Simulation summary

Crystal & Space group & Case & Functional & Remark & Result \\
\hline
a free-standing (111) film of 5 cation layers cut from monoclinic (P21/c) HfO2 & - & at +1.5% biaxial strain, bare & r²SCAN+rVV10 & not checked against measurements & surface energy σ (mean of both faces, relative to the equally strained crystal) 1.78 J m-2; relative energy (unstrained monoclinic P21/c bulk taken as zero) 572.8 meV per cation; excess energy of the equally strained parent bulk over the zero-strain bulk monoclinic polymorph (P21/c) 16.6 meV per cation; abs. face-to-face vacuum-level offset 0.00 eV \\
pair of neutral Br and La atoms in vacuum & - & pair potential normalized to the Coulomb repulsion of the bare nuclei, lowest electronic state obtained & scalar-relativistic r²SCAN & not checked against measurements; r2SCAN's free La atom has a configuration that isn't the lowest in CCSD(T) & ratio of the interatomic potential to the unscreened nuclear Coulomb repulsion at 1.8 Å 0.000513; ratio of the interatomic potential to the unscreened nuclear Coulomb repulsion at 2 Å 6.6e-05; ratio of the interatomic potential to the unscreened nuclear Coulomb repulsion at 2.2 Å -0.000199; ratio of the interatomic potential to the unscreened nuclear Coulomb repulsion at 2.4 Å -0.000351 \\
pristine Cu(111) & - & inhibitor layer of trichloro(propyl)silane (bound by Si(nPr)Cl3 → SiC3H7Cl2* + Cl*), surface cell area 1.48 nm² & r²SCAN+rVV10 & this method missed its lab check on layers' densities and losses & saturation coverage, until sites run out or further molecules gain over 0.5 eV less than the first 2.0 molecules per nm² \\
gas-phase reaction GeH3Cl → GeH2Cl + H & - & - & a collision-limit estimate on PBE0-D3(BJ) & not checked against measurements & maximum possible log10 k∞ at 200 °C, k∞ in s⁻¹ -19.6; maximum possible log10 k∞ at 300 °C, k∞ in s⁻¹ -13.1; maximum possible log10 k∞ at 400 °C, k∞ in s⁻¹ -8.6 \\
P2* → 2 P* on Si-terminated tetragonal WSi2(112) & - & - & RPBE//rev-vdW-DF2 & the surface itself rearranges & activation barrier relative to the adsorbed reactant 0.38 eV \\
Mo(110) with adsorbed CH3C(CH)N & - & - & rev-vdW-DF2 & this method missed its lab check & formation energy w.r.t. CH4(g) + NH3(g) + H2(g) 1.01 eV \\
quartz (silica) & P3221 & interstitial Fe, charge +1, spin 3/2, about C2 symmetry, nucleus: Si with 4 O at 1.60 to 1.65 Å, 2.94 Å from the atom with the most spin, mean of 2 alike & DFT-HSE06 & the isotropic part lacks core polarization & ²⁹Si principal hyperfine coupling constant (smallest in magnitude) 0.03 MHz; intermediate-magnitude principal value of the ²⁹Si hyperfine tensor 0.17 MHz; ²⁹Si A-tensor eigenvalue of greatest magnitude -1.62 MHz \\
gaseous Si(nPr)F2⁻ & - & singlet, anion of: difluoro(propyl)silicon & ωB97X-D3(BJ) & - & zero-point energy correction 2.672 eV \\